{"formula": "orthorhombic strontium zinc oxide", "sg": "Pnma", "case": "ion: O, by: vacancy, directions: 3", "xc": "a learned potential (on structures that it relaxed and DFT didn't)", "migration barrier for O by vacancies in all three directions, by a learned potential [eV]": 1.41}